Compound & Case & Method & Remark & Result \\
\hline
amorphous MoO3 with 4.1 OH per nm² (a model of molybdenum's native oxide) & tetrakis(dimethylamido)hafnium adsorbed on a full inhibitor layer of aniline (bound by aniline + OH* → C6H6N* + H2O; 2.7 per nm²), 1.46 nm² cell & r2SCAN+rVV10 & one patch of a glass that a learned potential made & shortest adsorbate–surface Hf–O distance (Hf of the adsorbate, O of the surface) 2.17 angstrom; height of the precursor's Hf relative to the undisturbed layer's topmost non-H atom -1.3 angstrom; q$_{Bader}$ of the adsorbed molecule 0.87 e \\
a-SiO$_2$ with an OH site density of 4.1 sites/nm² & HfCl4 adsorbed, 1.45 nm² cell & r2SCAN+rVV10 & one patch of a glass that a learned potential made; the slab has a lower form & shortest adsorbate–surface Hf–O distance (Hf of the adsorbate, O of the surface) 2.32 angstrom; shortest adsorbate–surface Cl–H distance (Cl of the adsorbate, H of the surface) 2.36 angstrom; maximum relative elongation of the molecule's Hf–Cl bonds on adsorption 6 %; q$_{Bader}$ of the adsorbed molecule -0.04 e \\